Si0.5Ge0.5(100), with OH on each dimer's Si and H on its Ge, on alternate sides of the row, band of the Ge-H stretch of GeH bonded to three Si (one mode per cell) at the reacting site after the step O-H* + SiMe3(NMe2) → O-SiMe3* + HNMe2, 1.2 nm² cell | r2SCAN+rVV10 (remark: one random arrangement of the alloy; the product may have lower forms) | ⟨d⟩ of the stretching bonds 1.537 Å | longitudinal interatomic force constant (Cartesian IFC) of the bond 15.2 eV/Å²
α-cristobalite SiO2(101) surface with 4.9 single silanol groups per nm², band of the N-C stretch of CH3 bonded to N (mixed with the N-C stretch of CH2 bonded to C and N; the higher in wavenumber of 2 such; one mode per cell) at the reacting site after the step O-H* + Hf(NEtMe)4 → O-Hf(NEtMe)3* + HNEtMe, 1.6 nm² cell | r2SCAN+rVV10 (remark: the product may have lower forms) | ⟨d⟩ of the stretching bonds 1.451 Å | longitudinal interatomic force constant (Cartesian IFC) of the bond 20.0 eV/Å² | participation of the named motion in the band 48 %